Computed values

Crystal	Symmetry	Case	Theory	Remark	Mode-averaged phonon scattering rate at 2 THz due solely to defect-induced mass disorder [ns⁻¹]	Mode-averaged phonon scattering rate at 3 THz due solely to defect-induced mass disorder [ns⁻¹]	Mode-averaged phonon scattering rate at 4 THz due solely to defect-induced mass disorder [ns⁻¹]	Mode-averaged phonon scattering rate at 6 THz due solely to defect-induced mass disorder [ns⁻¹]	Mode-averaged phonon scattering rate at 8 THz due solely to defect-induced mass disorder [ns⁻¹]	Mode-averaged phonon scattering rate at 12 THz due solely to defect-induced mass disorder [ns⁻¹]
3C-carborundum	F-43m, No. 216	Sb incorporated on the C sublattice, +1 charge state, 1 × 10²⁰ defects per cm³, excluding phonon scattering by free carriers	r2SCAN + T-matrix and Boltzmann transport	this method missed its lab check on dopants that give free carriers	1.3	11	90	290	81	74